Computed values

Compound & Space group & System & Theory & Remark & Defect formation energy [eV] \\
\hline
Ag1 In5 Y3 & #157 & neutral indium vacancy (V(In)) (12-fold site), 27-atom cell, from the pure elements & HSE06 hybrid DFT & doubtful: it includes the strain energy of another functional's geometry & 1.23 \\
Y3Sc5N8 & Cm & neutral N vacancy (site 5 of 8), 32-atom cell, from the pure elements & r2SCAN meta-GGA & - & 3.88 \\